First-principles data

When Si-for-Ni substitution at the metastable form of the commensurate interface of NiAl(110) with N-terminated wurtzite-type AlN(000-1) (1 solute per 0.93 nm², 8:11 surface unit cell match, twist angle 12.4°, AlN strain 3.7% and -2.7%) is calculated with r2SCAN (remark: not checked against measurements; an idealized interface, with no sites tried inside the AlN; the clean interface may be only metastable; the conductor would break within itself first; the fracture surfaces are metastable), the surface segregation energy of a substitutional solute from bulk NiAl onto the NiAl fracture surface (< 0 when bound) is -3.39 eV.

We ran r2SCAN on Mg-for-Ni substitution at the coincidence-site-lattice interface of NiAl(110) with O-terminated α-quartz SiO2(0001) (1 solute per 1.74 nm², 15:8 surface unit cell match, twist angle 30°, SiO2 strain 2.9% and 0.8%) (remark: not checked against measurements; an idealized interface, with no sites tried inside the SiO2; the partner has distorted; the conductor would break within itself first; the fracture surfaces are metastable; the bare oxygen-rich face may have a lower form) and found that its surface segregation energy of a substitutional solute from bulk NiAl onto the NiAl fracture surface (< 0 when bound) is -3.35 eV.